Q: What does HSE06 hybrid DFT give for Cs2PaSeI5 in I4mm?
A: The theoretical band gap is 2.61 eV.

Task: estimate the HSE06 hybrid DFT result for Li3DySb2 in P-3m1 (remark: 4f levels left out).
Answer: theoretical band gap 0.12 eV

Task: estimate the HSE06 hybrid DFT result for CrRh2Se4 in C2/m.
Answer: theoretical band gap 0.00 eV

Task: estimate the HSE06 hybrid DFT result for Nd2(HPO3)3·H2O in P21/c (remark: 4f levels left out).
Answer: theoretical band gap 7.48 eV

Q: What does HSE06 hybrid DFT give for EuCuP2O7 in P-1?
A: The theoretical band gap is 0.12 eV.

Task: estimate the HSE06 hybrid DFT result for Rb2Cu3RhF12 in R-3m.
Answer: theoretical band gap 1.36 eV

Task: estimate the r2SCAN+rVV10 result for Ra4PoI5 in Immm.
Answer: theoretical band gap 0.00 eV

Task: estimate the HSE06 hybrid DFT result for CeYSe3 in Cmcm.
Answer: theoretical band gap 1.10 eV

Q: What does HSE06 hybrid DFT give for TlIn5S8 in Cm?
A: The theoretical band gap is 2.56 eV.

Task: estimate the r2SCAN+U result for Nb3Mo(PO4)6 in R3.
Answer: theoretical band gap 1.73 eV

Task: estimate the HSE06 hybrid DFT result for AlTe in P63/mmc.
Answer: theoretical band gap 1.47 eV

Task: estimate the r2SCAN meta-GGA result for ScPtSn in P-62c.
Answer: theoretical band gap 0.00 eV

Task: estimate the r2SCAN+rVV10 result for Rb2InI3 in C2/m.
Answer: theoretical band gap 3.19 eV

Task: estimate the HSE06 hybrid DFT result for BaNb10SiO19 in P63.
Answer: theoretical band gap 1.20 eV

Task: estimate the HSE06 hybrid DFT result for MnInCr2O6 in P1.
Answer: theoretical band gap 2.60 eV

Q: What does r2SCAN+rVV10 give for KAgYBr5 in C2/c?
A: The theoretical band gap is 3.51 eV.

Task: estimate the HSE06 hybrid DFT result for AlCmO3 in R-3c.
Answer: theoretical band gap 6.07 eV

Q: What does HSE06 hybrid DFT give for triclinic SmBO3 (remark: 4f levels left out)?
A: The theoretical band gap is 6.97 eV.

Task: estimate the HSE06 hybrid DFT result for C21H34O4SSi in P1.
Answer: theoretical band gap 4.94 eV

Q: What does HSE06 hybrid DFT give for C10H8N2Se in P-1?
A: The theoretical band gap is 3.79 eV.

Task: estimate the r2SCAN meta-GGA result for Ba2CaIr3O12 in C2/m.
Answer: theoretical band gap 0.00 eV

Q: What does HSE06 hybrid DFT give for ZnSnP2O7 in P-1?
A: The theoretical band gap is 4.47 eV.

Task: estimate the HSE06 hybrid DFT result for Rb2PoCl4 in I4/mmm.
Answer: theoretical band gap 2.90 eV

Q: What does r2SCAN meta-GGA give for Ni6InAl in P4/mmm?
A: The theoretical band gap is 0.00 eV.